crystal; space group; case; functional; remark; result; experiment
Ca-Pt-Al compound CaPtAl2; #63; -; HSEsol; -; N(E) within ~0.2 eV of E_F 0.363 states/eV per atom; -
Mg-Mn-Zn compound MgMnZn; #129; -; r2SCAN meta-GGA; -; N(E) within ~0.2 eV of E_F 0.576 states/eV per atom; -
ScNi2; Fd-3m; -; HSE06 hybrid DFT; -; N(E) within ~0.2 eV of E_F 0.451 states/eV per atom; -
Bi2S2Se; #166; -; rev-vdW-DF2; without LO-TO splitting; highest Γ-point phonon frequency 248 cm^-1; -
Ti-Pd-Pt-In compound Ti3Pd2PtIn3; #189; +3.6% uniaxial strain along [0001]; v2-sregTM; -; computed VBM–CBM gap 0.00 eV; -
UCd2O5; C2/c; +2% biaxial strain in the (001) plane; HISS+SOC; doubtful; m_e* 8.16 m₀; -
manganese boride MnB2; #191; -; MS0; -; formation energy per atom -0.29 eV/atom; formation enthalpy = -94.2 kJ/mol (298 K)
Pb3MgSe4; I4/mmm; -; MACE-MPA-0 (machine-learned potential); -; "elastic stiffness c44 14.04 GPa; VRH Poisson's ratio 0.298; longitudinal wave velocity of the polycrystalline aggregate 3.260 km/s; v_t (polycrystal) 1.750 km/s; Debye temperature (elastic) 191.2 K"; -
Ge6Si5C3; Cm; at 4 GPa; r2SCAN meta-GGA; -; "unit-cell parameter a 25.43 Å; cell parameter along the b axis 3.543 Å; lattice parameter c 5.100 Å; density 4.511 g/cm^3; mean NN distance 2.049 Å; smallest first-neighbour distance of silicon 1.895 Å"; -
ordered Mg0.5Zn0.5Se; #1; -; SG4; -; atomic volume 24.2 Å³/atom; -
Nb-V compound Nb5V2; #166; -; DFT (PBEsol); -; N(E) within ~0.2 eV of E_F 1.505 states/eV per atom; -
Al4S4BrClI2; #1; -; rev-vdW-DF2; -; formation energy per atom -1.21 eV/atom; -